First-principles data

tetragonal BeZnPb<sub>2</sub>As<sub>4</sub> (I-4) by MACE-MPA-0 (machine-learned potential) → bulk modulus K 57 GPa
cubic TiRh<sub>4</sub>Pt (F-43m) by PBEsol → bulk modulus K 245 GPa
trigonal TaNb<sub>5</sub>S<sub>6</sub> (P-31m) by PBEsol → bulk modulus K 203 GPa
tetragonal Ga<sub>2</sub>AlBN<sub>4</sub> (P-42m) by PET-OMAD-S (machine-learned potential) → bulk modulus K 221 GPa